First-principles data

Ti5Si3 [No. 193], off-center O_Si by RPBE (remark: not checked against measurements) -> relative formation energy of O (most stable site = 0) under extreme Ti-rich conditions, at which a native defect forms at no energy cost 1.65 eV, relative formation energy of O (most stable site = 0) under extreme Si-rich conditions, at which a native defect forms at no energy cost 4.03 eV, formation energy above that of the most favorable O site, for chemical potentials at the middle of their allowed range 2.84 eV
Nb [No. 229], O_i by GGA-PBEsol (remark: not checked against measurements) -> relative formation energy of O (most stable site = 0) 0.00 eV